Computed values

When an O atom (bonded to 4 In; 2.54 Å from the defect) at an O vacancy (charge 0; the missing O was bonded to 4 In; nearest metals In at 1.6 Å, In at 1.8 Å, In at 2.2 Å, In at 2.5 Å and In at 3.6 Å) in In2O3 in the amorphous state is calculated with LAK on r2SCAN geometries (remark: such values missed their lab check; a learned potential made the glass), the oxygen-17 quadrupolar coupling C_Q is 2.29 MHz.
We ran r2SCAN on an O atom (bonded to 1 In and 2 Zn at 1.88 to 2.14 Å) in amorphous InGaZnO4 of low density (4.75 g/cm³) (defect-free, quenched sample 1) (remark: such values missed their lab check; a learned potential made the glass; the sign means little, as η is near 1) and found that its oxygen-17 quadrupolar coupling C_Q is -3.29 MHz and its asymmetry parameter η of the electric field gradient tensor is 0.91.
We ran HSE06 on r2SCAN geometries on an O atom (bonded to 2 In and 2 Zn at 2.07 to 2.10 Å) in amorphous In-Ga-Zn-O (In:Ga:Zn = 2:1:2) (quenched structure 2, no defects) (remark: such values missed their lab check; a learned potential made the glass) and found that its oxygen-17 quadrupolar coupling C_Q is -2.15 MHz.
We ran LAK on r2SCAN geometries on an O atom (bonded to 3 In and 1 Zn; 2.91 Å from the defect) at interstitial H (charge +1; as a hydroxyl; nearest metals In at 2.6 Å, In at 2.6 Å, Ga at 2.7 Å, In at 3.1 Å and Zn at 3.2 Å) in amorphous In-Ga-Zn-O (In:Ga:Zn = 10:1:1) (remark: such values missed their lab check; a learned potential made the glass; the sign means little, as η is near 1) and found that its oxygen-17 quadrupolar coupling C_Q is 1.48 MHz.
We ran HSE06 on r2SCAN geometries on an O atom (bonded to 3 In and 1 Zn; 3.19 Å from the defect) at an O vacancy holding two H (charge +2; as one H on metal and a hydroxyl; the missing O was bonded to 3 In; nearest metals In at 2.1 Å, In at 2.5 Å, Zn at 2.8 Å, In at 2.9 Å and Zn at 3.4 Å) in amorphous In-Ga-Zn-O (In:Ga:Zn = 4:2:3) (remark: such values missed their lab check; a learned potential made the glass) and found that its oxygen-17 quadrupolar coupling C_Q is -1.32 MHz.
When an O atom (bonded to 3 In and 1 Zn; 3.98 Å from the defect) at an O vacancy holding two H (charge +2; as one H on metal and a hydroxyl; the missing O was bonded to 3 In and 1 Zn; nearest metals Zn at 1.9 Å, In at 2.2 Å, In at 2.2 Å, In at 2.7 Å and Zn at 3.3 Å) in amorphous In-Zn oxide (In:Zn = 1:1) is calculated with LAK on r2SCAN geometries (remark: such values missed their lab check; a learned potential made the glass; the structure isn't a minimum in HSE06), the oxygen-17 quadrupolar coupling C_Q is -2.26 MHz.
When an O atom (bonded to 1 In and 2 Ga at 1.87 to 2.14 Å) in amorphous In-Ga-Zn-O (In:Ga:Zn = 2:2:1) (quenched structure 7, no defects) is calculated with r2SCAN (remark: such values missed their lab check; a learned potential made the glass), the oxygen-17 quadrupolar coupling C_Q is 5.12 MHz and the asymmetry parameter η of the electric field gradient tensor is 0.21.
When an O atom (bonded to 2 In and 2 Ga; 2.71 Å from the defect) at an O vacancy holding one H (charge +1; as H on metal; the missing O was bonded to 3 In and 1 Ga; nearest metals Ga at 2.0 Å, In at 2.3 Å, In at 2.4 Å, In at 2.5 Å and In at 2.9 Å) in amorphous In-Ga-Zn oxide (In:Ga:Zn = 3:1:1) is calculated with LAK on r2SCAN geometries (remark: such values missed their lab check; a learned potential made the glass), the oxygen-17 quadrupolar coupling C_Q is 3.19 MHz.
When an O atom (bonded to 1 In, 1 Ga and 1 Zn; 2.75 Å from the defect) at interstitial H (charge -1; as H on metal; nearest metals Ga at 1.6 Å, In at 2.4 Å, Zn at 2.9 Å, Ga at 2.9 Å and Ga at 3.0 Å) in amorphous In-Ga-Zn oxide (In:Ga:Zn = 1:3:6) is calculated with LAK on r2SCAN geometries (remark: such values missed their lab check; a learned potential made the glass; usually not the lowest form at this charge), the oxygen-17 quadrupolar coupling C_Q is 4.84 MHz.
When an O atom (bonded to 3 In and 1 Zn; 3.77 Å from the defect) at an O vacancy (charge +2; the missing O was bonded to 4 In; nearest metals In at 2.0 Å, In at 2.3 Å, In at 2.4 Å, In at 2.4 Å and Ga at 3.3 Å) in amorphous In-Ga-Zn oxide (In:Ga:Zn = 3:1:2) is calculated with HSE06 on r2SCAN geometries (remark: such values missed their lab check; a learned potential made the glass; includes a lasting rearrangement of the glass), the oxygen-17 quadrupolar coupling C_Q is -2.46 MHz.
We ran LAK on r2SCAN geometries on an O atom (bonded to 2 In and 1 Zn; 2.58 Å from the defect) at an O vacancy holding two H (charge 0; as two H on metals; the missing O was bonded to 2 In and 2 Zn; nearest metals Zn at 1.8 Å, In at 2.2 Å, In at 2.4 Å, Zn at 3.0 Å and Ga at 3.4 Å) in amorphous In-Ga-Zn-O (In:Ga:Zn = 1:1:2) (remark: such values missed their lab check; a learned potential made the glass) and found that its oxygen-17 quadrupolar coupling C_Q is 4.42 MHz.
When an O atom (bonded to 2 Ga and 1 Zn; 3.41 Å from the defect) at an O vacancy holding one H (charge -1; as H on metal; the missing O was bonded to 2 Ga and 1 Zn; nearest metals Zn at 1.2 Å, Ga at 1.8 Å, Ga at 2.2 Å, Zn at 3.1 Å and Zn at 3.6 Å) in amorphous In-Ga-Zn-O (In:Ga:Zn = 1:3:2) is calculated with HSE06 on r2SCAN geometries (remark: such values missed their lab check; a learned potential made the glass; metals trap two of the electrons, and in HSE06 such forms are almost never as stable as charge +1; includes a lasting rearrangement of the glass), the oxygen-17 quadrupolar coupling C_Q is 5.06 MHz.
When an O atom (bonded to 2 In and 1 Ga; 3.11 Å from the defect) at interstitial H (charge +1; as a hydroxyl; nearest metals In at 2.5 Å, Ga at 2.7 Å, In at 2.7 Å, In at 2.8 Å and In at 3.1 Å) in amorphous In-Ga-Zn-O (In:Ga:Zn = 2:1:1) is calculated with LAK on r2SCAN geometries (remark: such values missed their lab check; a learned potential made the glass), the oxygen-17 quadrupolar coupling C_Q is 3.85 MHz.
When an O atom (neighbours Ga at 1.90 Å (which has 4 O), In at 2.23 Å (5 O), In at 2.26 Å (6 O), In at 2.28 Å (6 O); 3.59 Å from the defect) at an O vacancy holding one H (charge -1; as H on metal; the missing O was bonded to 1 In and 2 Ga; nearest metals Zn at 1.7 Å, In at 1.8 Å, In at 2.3 Å, In at 2.4 Å and Ga at 3.5 Å) in amorphous In-Ga-Zn-O (In:Ga:Zn = 4:1:1) is calculated with LAK on r2SCAN geometries (remark: such values missed their lab check; a learned potential made the glass; metals trap two of the electrons, and in HSE06 such forms are almost never as stable as charge +1), the oxygen-17 quadrupolar coupling C_Q is 2.04 MHz and the asymmetry parameter η of the electric field gradient tensor is 0.17.
When an O atom (bonded to 1 In and 2 Ga; 3.39 Å from the defect) at an O vacancy holding two H (charge +2; as one H on metal and a hydroxyl; the missing O was bonded to 1 In and 2 Ga; nearest metals Ga at 1.6 Å, In at 2.1 Å, Ga at 2.7 Å, Ga at 3.0 Å and In at 3.2 Å) in amorphous In-Ga oxide (In:Ga = 1:1) is calculated with HSE06 on r2SCAN geometries (remark: such values missed their lab check; a learned potential made the glass), the oxygen-17 quadrupolar coupling C_Q is 5.82 MHz.
We ran HSE06 on r2SCAN geometries on an O atom (bonded to 2 In and 1 Ga; 3.44 Å from the defect) at an O vacancy (charge 0; the missing O was bonded to 2 In and 1 Ga; nearest metals Ga at 1.6 Å, In at 2.2 Å, In at 2.6 Å, Ga at 3.0 Å and In at 3.6 Å) in amorphous In-Ga oxide (In:Ga = 3:1) (remark: such values missed their lab check; a learned potential made the glass) and found that its oxygen-17 quadrupolar coupling C_Q is 5.55 MHz.
When an O atom (bonded to 1 In and 2 Zn at 1.98 to 2.08 Å) in a-In-Zn-O (cation ratio In:Zn = 1:3) (quenched structure 1, no defects) is calculated with r2SCAN with semicore states (remark: such values missed their lab check; a learned potential made the glass), the oxygen-17 quadrupolar coupling C_Q is 2.35 MHz.
When an O atom (neighbours Ga at 1.84 Å (which has 4 O), Ga at 1.89 Å (4 O), In at 2.20 Å (5 O); 2.44 Å from the defect) at an O vacancy (charge +2; the missing O was bonded to 3 Ga; nearest metals Ga at 2.1 Å, Ga at 2.6 Å, Ga at 2.7 Å, Ga at 3.1 Å and Ga at 3.4 Å) in a-In-Ga-O (cation ratio In:Ga = 1:5) is calculated with LAK on r2SCAN geometries (remark: such values missed their lab check; a learned potential made the glass; includes a lasting rearrangement of the glass), the oxygen-17 quadrupolar coupling C_Q is 5.82 MHz and the asymmetry parameter η of the electric field gradient tensor is 0.53.
We ran HSE06 on r2SCAN geometries on an O atom (bonded to 1 Ga and 3 Zn; 2.94 Å from the defect) at an O vacancy holding two H (charge 0; as two H on metals; the missing O was bonded to 1 Ga and 2 Zn; nearest metals Zn at 1.8 Å, Zn at 1.9 Å, Ga at 2.4 Å, Zn at 3.3 Å and Ga at 3.3 Å) in amorphous In-Ga-Zn-O (In:Ga:Zn = 1:1:4) (remark: such values missed their lab check; a learned potential made the glass; the sign means little, as η is near 1) and found that its oxygen-17 quadrupolar coupling C_Q is -2.49 MHz.